DFT results

r2SCAN gives FeRhSi (space group Pnma) a volume of 12.9 Å³ per atom. r2SCAN predicts that MoB<sub>2</sub>O<sub>6</sub> (space group Pmn2<sub>1</sub>, no. 31) has a volume of 12.0 Å³ per atom. r2SCAN gives V<sub>9</sub>Ir<sub>3</sub>Si<sub>4</sub> (space group Pmm2, no. 25) a lead of parallel spins over the best other order of -3 meV per magnetic atom. HSE06 gives Mg<sub>6</sub>PtO<sub>8</sub> (space group Cmmm, no. 65) a calculated band gap of 4.12 eV. HSEsol gives Li<sub>2</sub>CdS<sub>2</sub> (space group P-4m2, no. 115) a formation energy of -1.12 eV per atom. r2SCAN gives CoMnS<sub>2</sub> (space group P6<sub>3</sub>mc, no. 186) a density of 3.77 g/cm³, an energy above competing phases of 29 meV/atom and a cohesive energy of 4.25 eV/atom. GW (G0W0 from r²SCAN) predicts that LuHO (lutetium oxyhydride) (space group P4<sub>2</sub>/mmc, no. 131) (start: r²SCAN) has a calculated band gap of 4.58 eV. PBE gives Nd<sub>2</sub>MgGe<sub>2</sub> (space group P4/mbm, no. 127) a formation energy of -0.76 eV per atom.